Calculated properties

gaseous Ir(EtCp)(CO)2, 10 Pa partial pressure, N2 buffer gas at 100 Pa
functional: unimolecular rate theory on CCSD(T)//PBE0-D3(BJ)
remark: the same calculation in ωB97M-V missed its lab check on main-group rates; the fastest channel needs a change of spin, so may be far slower; a ground state's spin is unsure
log10 of the upper-bound overall first-order rate of one-step unimolecular decomposition in s⁻¹ at 100 °C: -20.7
log10 of the upper-bound overall first-order rate of one-step unimolecular decomposition in s⁻¹ at 200 °C: -12.3
log10 of the upper-bound overall first-order rate of one-step unimolecular decomposition in s⁻¹ at 300 °C: -6.9
log10 of the upper-bound overall first-order rate of one-step unimolecular decomposition in s⁻¹ at 400 °C: -3.1
conservative (lower-bound) decomposition temperature, total one-step unimolecular rate of 0.01 s⁻¹: 435 °C

CH3O on NiSi(111) with mixed Ni/Si termination, supercell area of 1.16 nm²
functional: RPBE//rev-vdW-DF2
remark: not checked against measurements; the surface itself rearranges; at best metastable in rev-vdW-DF2; may be far too high, as forms that rebuild the surface were set aside
average formation energy ΔE_form per adsorbed species at 12.1 adsorbates/nm², with gaseous CH4, H2O and H2 as references: 1.87 eV

an adlayer of NH2 on Al/Rh-terminated RhAl(110), 1.01 nm² cell
functional: rev-vdW-DF2
remark: not checked against measurements
E_form per adsorbate (mean, 1.0 nm⁻², reference states NH3(g), H2(g)): -0.51 eV
E_form per adsorbate (mean, 4.0 nm⁻², reference states NH3(g), H2(g)): -0.48 eV
E_form per adsorbate (mean, 5.9 nm⁻², reference states NH3(g), H2(g)): -0.46 eV
E_form per adsorbate (mean, 7.9 nm⁻², reference states NH3(g), H2(g)): -0.43 eV
E_form per adsorbate (mean, 8.9 nm⁻², reference states NH3(g), H2(g)): -0.30 eV
E_form per adsorbate (mean, 9.9 nm⁻², reference states NH3(g), H2(g)): -0.19 eV

the reaction Mo(OH)Cl4* → MoOCl4* + H* on Mo/N-terminated β-Mo2N(001)
functional: r2SCAN+rVV10//rev-vdW-DF2
remark: the same calculation in rev-vdW-DF2 missed its lab check; may include the slab's own magnetism
transition-state energy relative to the adsorbed reactant: 1.51 eV

gas-phase reaction SiCl3(CH2CH2CH3) + Si(NH2)(OSiH3)3 → SiCl2(NH2)(CH2CH2CH3) + SiCl(OSiH3)3, second reactant: a molecular model of an amino group on oxide; surface modeled: silicon oxynitride
functional: ωB97X-D3(BJ)
r(Si–N) for the bond formed in the first product: 1.70 angstrom
Mayer bond order of the first product's new silicon–nitrogen bond: 1.28
Hirshfeld atomic charge of silicon in product 1: 0.40 e
new Si–Cl bond length in the second product: 2.06 angstrom
MBO of the newly formed Si–Cl bond in product 2: 1.12
Hirshfeld partial charge on Si at the reaction center of the second product: 0.57 e

B–Bi pair (neutral atoms, isolated), energy: CM frame, scattering: classical, potential: repulsive part, state: lowest found
functional: scalar-relativistic Hartree-Fock
remark: not checked against measurements
diffusion cross section at 100 eV: 2.99 Å²
diffusion cross section at 300 eV: 1.69 Å²
diffusion cross section at 1000 eV: 0.816 Å²
diffusion cross section at 3000 eV: 0.366 Å²

CCCHCHCCO adsorbed on Mo(111)
functional: RPBE//rev-vdW-DF2
remark: the same calculation in rev-vdW-DF2 missed its lab check
E_f [CH4(g)/H2O(g)/H2(g) reference]: 6.85 eV

bond scission in a free Zn(NCO) molecule yielding Zn and NCO
functional: B2GP-PLYP-D3(BJ)//ωB97X-D3(BJ)
remark: not checked against measurements
dissociation energy at 0 K: 2.07 eV